## N3Cl in Cmc21
HSE06+D3 results
remark: doubtful: two programs disagree under rVV10
unit-cell edge length c: 4.380 angstrom

## Sc$_{2}$ZrPdPt$_{2}$ in C2/c, monoclinic, -1% biaxial strain parallel to (001)
LDA results
mean density of states in a window of roughly ±0.4 eV centred on E$_{F}$: 0.552 states/eV per atom

## Na2ScSbSe4 in P2/m
r2SCAN results
calculated smallest valence-to-conduction band gap at the same k-point: 1.587 eV

## Cu$_{2}$ZnCl$_{4}$ in P$\bar{4}$2m, tetragonal
LDA results
C$_{13}$: 33.26 GPa
C$_{33}$: 48.99 GPa
C$_{44}$: 21.40 GPa
Poisson's ratio ν$_{H}$ in the Hill approximation: 0.340
longitudinal sound velocity v$_{l}$ (polycrystalline): 3.688 km s⁻¹
transverse wave speed c$_{T}$ in a polycrystalline solid: 1.815 km s⁻¹

## YHOSe in P2$_{1}$/m, monoclinic, -4.5% biaxial strain parallel to (001)
r2SCAN results
calculated bandgap: 2.22 eV

## TlGa3Te4S4 in P1
PBEsol results
conduction-band effective mass: 0.31 m_0

## BeHF in I2$_{1}$2$_{1}$2$_{1}$, orthorhombic, -2% biaxial strain parallel to (100)
rVV10 results
calculated bandgap: 6.49 eV

## ordered In$_{0.75}$Ga$_{0.25}$Bi in I$\bar{4}$2m, tetragonal, at the lattice parameters of In$_{3}$GaSb$_{4}$
HSE06 results
calculated bandgap: 0.00 eV